r2SCAN+rVV10 gives As1 Bi2 Te1 in R-3m a formation energy of -0.04 eV per atom.
r2SCAN predicts that Cu1 P1 Sr1 in P63/mmc has a formation energy of -0.96 eV per atom.
HSE06 gives ilmenite CdSnO3 in R-3 a formation energy of -1.46 eV per atom.
r2SCAN+U predicts that Cu2ZnO4 in I41/a has a formation energy of -0.84 eV per atom.
HSE06 gives PbZn2O4 in Imma a formation energy of -1.17 eV per atom.
r2SCAN predicts that Au5 Pm2 in Ibam has a formation energy of -0.76 eV per atom.
r2SCAN+rVV10 gives Tb(SH)S in P21/m a formation energy of -1.59 eV per atom.
r2SCAN+rVV10 predicts that MgCd2Te3 in Cc has a formation energy of -0.69 eV per atom.
r2SCAN+rVV10 gives TlGe3SbTe5 in R3m a formation energy of -0.11 eV per atom.
HSE06 gives thortveitite-type cadmium pyroarsenate a formation energy of -1.31 eV per atom.
r2SCAN gives N2 S3 Sm4 in C2/m a formation energy of -2.17 eV per atom.
r2SCAN predicts that Ni3 Rh5 in Cmmm has a formation energy of 0.04 eV per atom.